{"compound": "rhombohedral Ca₂PBr", "space_group": "No. 166", "method": "DFT (PBEsol)", "calculated smallest direct gap [eV]": 1.702}
{"compound": "tetragonal YTaAs", "space_group": "No. 139", "method": "PET-OMAD-S (machine-learned potential)", "remark": "without LO-TO splitting", "highest phonon wavenumber at q = 0 (without LO–TO splitting) [1/cm]": 217}
{"compound": "trigonal Zn₂Al₂Se₅", "space_group": "No. 164", "method": "r2SCAN+D3(BJ)", "harmonic mean of the directional hole effective masses [m₀]": 0.587}
{"compound": "AgAl3As2Se2", "space_group": "P-4m2", "method": "WC", "volume [A^3/atom]": 23.6}
{"compound": "orthorhombic NbMo₂", "space_group": "No. 63", "method": "HISS", "remark": "without LO-TO splitting", "highest phonon wavenumber at q = 0 (without LO–TO splitting) [1/cm]": 280}
{"compound": "rhombohedral FeRh₂In", "space_group": "No. 166", "system": "+1% biaxial strain parallel to (0001)", "method": "mBEEF", "remark": "not the ground state", "net magnetic moment μ [μB/atom]": 0.00}
{"compound": "trigonal PdAuIn₂", "space_group": "No. 164", "system": "+3% biaxial strain parallel to (0001), zero out-of-plane strain", "method": "r2SCAN meta-GGA", "electronic density of states near the Fermi level (within about 0.2 eV) [states/eV per atom]": 0.408, "mean magnitude of the group velocity on the Fermi surface [10⁵ m/s]": 9.482, "strain energy [meV atom⁻¹]": 20.73, "avg. in-plane stress (+ = tension) [GPa]": 4.769}
{"compound": "trigonal Rb₂LiIrBr₆", "space_group": "No. 164", "system": "-1.2% biaxial strain parallel to (112̄0)", "method": "HSE06 hybrid DFT", "calculated energy band gap [eV]": 3.11}
{"compound": "tetragonal BaSrAg", "space_group": "No. 107", "method": "r2SCAN+rVV10", "electronic density of states near the Fermi level (within about 0.2 eV) [states/eV per atom]": 0.995}
{"compound": "orthorhombic gallium monochloride", "space_group": "No. 63", "system": "+1.6% strain along the [001] axis, no transverse cell relaxation", "method": "r2SCAN+D3(BJ)", "remark": "doubtful: it relaxed to a cell whose proportions differ from the given one's by over 8%; without LO-TO splitting", "highest phonon wavenumber at q = 0 (without LO–TO splitting) [1/cm]": 321}
{"compound": "hexagonal TaRu₇", "space_group": "No. 187", "method": "r2SCAN meta-GGA", "volume [A^3/atom]": 14.0}
{"compound": "Hf2SnSSe5", "space_group": "P3m1", "system": "+2.4% uniaxial strain along [11-20], other dimensions held", "method": "vdW-DF2", "calculated energy band gap [eV]": 0.37}
{"compound": "cubic MoSnO₄", "space_group": "No. 198", "system": "+1.5% biaxial strain parallel to (001)", "method": "DFT (PBEsol)", "calculated smallest direct gap [eV]": 2.993}
{"compound": "monoclinic SrCaAg₄S₄", "space_group": "No. 12", "method": "DFT (PBEsol)", "remark": "without LO-TO splitting", "highest phonon wavenumber at q = 0 (without LO–TO splitting) [1/cm]": 273}
{"compound": "orthorhombic PdGeTe", "space_group": "No. 31", "method": "r2SCAN meta-GGA", "volume [A^3/atom]": 21.8}
{"compound": "Li2CaSi", "space_group": "F-43m", "method": "DFT (PBEsol)", "compression modulus [GPa]": 37}
{"compound": "trigonal Ra₂ZnF₆", "space_group": "No. 164", "method": "DD-PBE0", "calculated smallest direct gap [eV]": 10.19}
{"compound": "orthorhombic Y₂S₂Te", "space_group": "No. 71", "method": "r2SCAN meta-GGA", "volume [A^3/atom]": 30.3}
{"compound": "tetragonal KNa₂BiO₄", "space_group": "No. 121", "method": "HSE06 hybrid DFT", "E_form [eV per atom]": -1.31}
{"compound": "trigonal Nb₃Ti₂Mo₄", "space_group": "No. 164", "method": "HSE06 hybrid DFT", "remark": "doubtful", "electronic density of states near the Fermi level (within about 0.2 eV) [states/eV per atom]": 0.833}
{"compound": "tetragonal LuScAs₂O₈", "space_group": "No. 119", "system": "[001], [100] shear strain component = +1.5%", "method": "HSE06+BSE", "remark": "doubtful", "ground-state direct-exciton binding energy [eV]": 0.666, "real part of the complex refractive index at 589 nm with excitonic effects": 1.974}
{"compound": "Sn3TeSe8", "space_group": "R-3m", "method": "HSE06+D3(BJ)", "remark": "without LO-TO splitting", "highest phonon wavenumber at q = 0 (without LO–TO splitting) [1/cm]": 260}
{"compound": "cubic AgTeF₆", "space_group": "No. 225", "system": "+2.4% biaxial strain parallel to (111)", "method": "HISS", "remark": "without LO-TO splitting", "highest phonon wavenumber at q = 0 (without LO–TO splitting) [1/cm]": 532}
{"compound": "tetragonal Rb₂ZnCl₂Br₂", "space_group": "No. 139", "method": "HISS", "elastic modulus C33 [GPa]": 32.42, "elastic modulus C44 [GPa]": 5.04, "ν_VRH": 0.299, "aggregate compressional wave velocity VP [km s⁻¹]": 2.854, "polycrystalline shear wave velocity [km s⁻¹]": 1.528, "Debye temperature from elastic constants [K]": 162.9}
{"compound": "GaAl5N5P", "space_group": "P3m1", "method": "DFT (PBEsol)", "compression modulus [GPa]": 161}
{"compound": "tetragonal germanium diselenide", "space_group": "No. 122", "system": "-1.5% biaxial strain parallel to (110)", "method": "DFT (PBEsol)", "lowest zone-center optical phonon frequency (negative if imaginary) [1/cm]": 46.37, "mean electronic dielectric constant ε∞": 8.278, "static refractive index n(0) averaged over directions": 2.877, "experiment": "unstrained GeSe2 (phase not stated): refractive index 2.83 (at 589 nm, middle principal value)"}
{"compound": "Ga5AlAs2Sb4", "space_group": "P3m1", "system": "on the lattice of Ga5AlP2Sb4", "method": "PET-OMAD-S (machine-learned potential)", "lowest zone-center optical phonon frequency (negative if imaginary) [1/cm]": 29.32}
{"compound": "rhombohedral YInSSe", "space_group": "No. 160", "method": "AK13", "harmonic mean of the directional hole effective masses [m₀]": 0.351}
{"compound": "monoclinic CaLaAlGaSi₂", "space_group": "No. 12", "method": "HSE06 hybrid DFT", "volume [A^3/atom]": 22.3}
{"compound": "rhombohedral ordered Ga₀.₂₅Al₀.₇₅N", "space_group": "No. 160", "system": "under 12 GPa pressure", "method": "r2SCAN meta-GGA", "volume [A^3/atom]": 10.1}
{"compound": "chalcopyrite CdSnAs2", "space_group": "I-42d", "method": "N12", "volume [A^3/atom]": 28.0}
{"compound": "In3Ga5P2As6", "space_group": "R3m", "system": "at 2 GPa", "method": "DFT (PBEsol)", "volume [A^3/atom]": 23.3}